Formula & Case & Functional & Remark & C_Q(¹⁷O) [MHz] & EFG asymmetry parameter η \\
\hline
amorphous mixed oxide of indium, gallium and zinc in the atomic proportions 1:1:2 & O atom (of a hydroxyl; neighbours Zn at 1.89 Å (which has 4 O), Zn at 1.94 Å (4 O), In at 2.29 Å (6 O); H at 1.002 Å; 1.0 Å from the defect) at interstitial H (charge -1; as a hydroxyl; nearest metals Zn at 2.6 Å, Zn at 2.6 Å, Ga at 2.6 Å, Ga at 2.6 Å and In at 2.9 Å) & DFT-r2SCAN & such values missed their lab check; a learned potential made the glass; metals trap two of the electrons, and in HSE06 such forms are almost never as stable as charge +1; includes a lasting rearrangement of the glass & -4.46 & 0.41 \\